## cassiterite (SnO2), Cu interstitial, +2 charge state with 1 unpaired e⁻
HSE06 (partly with r2SCAN force constants) + T-matrix results
remark: not checked against measurements; the defect's scattering is probably a little low; a charged defect's resonance can depend on the cell's size; leaves out scattering by the defect's spin or reorientation
lowest phonon resonance frequency (sharp or broad resonance) in the scattering phase shifts: 2.3 THz

## ZnInGaO4 [R3m, no. 160], Si replacing Ga, modeled as ordered, charge state q = +1
PBEsol (partly with r2SCAN force constants) + T-matrix results
remark: not checked against measurements; the defect's scattering is probably a little low; a charged defect's resonance can depend on the cell's size; the real, disordered material conducts heat much less well
lowest phonon resonance frequency (sharp or broad resonance) in the scattering phase shifts: 4.7 THz